Simulation summary

NiAs-type CuSn [P63/mmc] was studied in r2SCAN, where its volumetric mass density equals 8.14 g/cc, its energy relative to the most stable decomposition products equals 11 meV atom⁻¹, its cohesion energy equals 3.57 eV per atom and its D(E_F) equals 0.31 per eV per atom. Al1 Cl5 Mn1 [C2/c, monoclinic] was studied in r²SCAN+U, where its volumetric mass density equals 2.26 g/cc and its energy relative to the most stable decomposition products equals 20 meV atom⁻¹. Within r²SCAN+rVV10, Ag2TcCl6 [P-31m] is found to have a volumetric mass density of 4.35 g/cc, an energy relative to the most stable decomposition products of 21 meV atom⁻¹ and a cohesion energy of 3.20 eV per atom. Cs1 Fe1 Se2 [Ima2, orthorhombic] was studied in r2SCAN, where its volumetric mass density equals 4.46 g/cc, its energy relative to the most stable decomposition products equals 100 meV atom⁻¹ and its cohesion energy equals 3.49 eV per atom. Ba2ZnSb2 [Ibam] was studied in r²SCAN+rVV10, where its volumetric mass density equals 5.46 g/cc, its energy relative to the most stable decomposition products equals -58 meV atom⁻¹ and its cohesion energy equals 3.42 eV per atom. Within r²SCAN+rVV10, Ca1 O4 U1 [R3̄m, rhombohedral] is found to have a volumetric mass density of 7.52 g/cc, an energy relative to the most stable decomposition products of -144 meV atom⁻¹ and a cohesion energy of 6.79 eV per atom. In the lab, it shows a density of 7.45 g/cm³. Within r2SCAN, Ga1 Ir1 Tb6 [I222, orthorhombic] is found to have a volumetric mass density of 9.34 g/cc and an energy relative to the most stable decomposition products of 90 meV atom⁻¹. Mn10 O9 [P4̄, tetragonal] was studied in r2SCAN, where its volumetric mass density equals 4.75 g/cc, its energy relative to the most stable decomposition products equals 10 meV atom⁻¹ and its cohesion energy equals 4.84 eV per atom. Within r2SCAN, Co3 Cu1 Pd1 Pt1 [C2, monoclinic] is found to have a volumetric mass density of 11.86 g/cc, a cohesion energy of 4.63 eV per atom and a D(E_F) of 0.653 per eV per atom. Cs2 Pb1 Sn1 [C2/c, monoclinic] was studied in r2SCAN, where its volumetric mass density equals 4.89 g/cc, its energy relative to the most stable decomposition products equals 10 meV atom⁻¹ and its cohesion energy equals 2.26 eV per atom. NaAgHgCl5 [Cc] was studied in r²SCAN+rVV10, where its volumetric mass density equals 4.19 g/cc, its energy relative to the most stable decomposition products equals 50 meV atom⁻¹ and its cohesion energy equals 2.47 eV per atom. M-type HoTaO₄ was studied in HSE06, where its volumetric mass density equals 9.39 g/cc and its energy relative to the most stable decomposition products equals 6 meV atom⁻¹. Within r2SCAN, TlAg3O3 [P21/c] is found to have a volumetric mass density of 8.95 g/cc, an energy relative to the most stable decomposition products of 52 meV atom⁻¹, a cohesion energy of 3.07 eV per atom and a D(E_F) of 0.06 per eV per atom. Cu2 Ir1 Ru1 Zn4 [P4/mmm, tetragonal] was studied in r2SCAN, where its volumetric mass density equals 10.90 g/cc, its energy relative to the most stable decomposition products equals 45 meV atom⁻¹, its cohesion energy equals 3.51 eV per atom and its D(E_F) equals 0.30 per eV per atom. MoPO4 [Cmcm] was studied in r2SCAN, where its volumetric mass density equals 4.57 g/cc, its energy relative to the most stable decomposition products equals 19 meV atom⁻¹ and its cohesion energy equals 5.53 eV per atom. O5 Pa2 [R3̄m, rhombohedral] was studied in r2SCAN, where its volumetric mass density equals 9.46 g/cc and its cohesion energy equals 7.70 eV per atom. As measured, O5 Pa2 (cubic fluorite-related, Fm-3m) has a density of 11.14 g/cm³.